DFT results

Within Boltzmann equation in PET-MAD, on a structure that the potential relaxed and DFT didn't, GaTlCs2Te4 (#15) (temperature: 300) is found to have a share of the lattice thermal conductivity that is tunnelling between modes at 300 K by the Boltzmann equation in a learned potential of 44.63 %, a share of the heat-carrying phonons' scattering that is by four-phonon collisions at 300 K by the Boltzmann equation in a learned potential of 14.5 %, a free path beyond which half of the heat is carried at 300 K by the Boltzmann equation in a learned potential of 17.9 nm, a lattice thermal conductivity along a at 300 K by the Boltzmann equation in a learned potential of 0.24 W/(m K), a lattice thermal conductivity along b at 300 K by the Boltzmann equation in a learned potential of 0.23 W/(m K) and a lattice thermal conductivity along c at 300 K by the Boltzmann equation in a learned potential of 0.18 W/(m K).